With r2SCAN, we obtain for H3Zr [P63/mmc] a ΔEf of -0.23 eV per atom.